DFT results

As2 Pd7 Zr1 (I4/mmm) | r2SCAN | average net Bader charge per Zr atom: 1.85 e | average net Bader charge per Pd atom: -0.29 e | average net Bader charge per As atom: 0.09 e
In1 Ir2 La2 (Immm) | r2SCAN | average net Bader charge per La atom: 1.43 e | average net Bader charge per Ir atom: -1.44 e | average net Bader charge per In atom: 0.02 e